{"formula": "Mo(110)-(2×1) with 0.5 ML of O in threefold hollow sites", "case": "surface Mo atom (bonded to O and 10 Mo, and to N of the adsorbate; 1.1 Å below the adsorbate-free surface's top heavy atom) beside the adsorbed product of the step N2H4 → NHNH2* + H* (N2H4 dissociates at a bond to H), areal coverage of 0.89 per square nanometer", "xc": "r2SCAN+rVV10", "remark": "the product may have lower forms", "d_Mo-O [Å]": 2.11, "shortest Mo–Mo bond [Å]": 2.60, "length of the longest molybdenum–molybdenum bond [Å]": 3.24, "Mo–N bond length to the adsorbate [Å]": 2.28}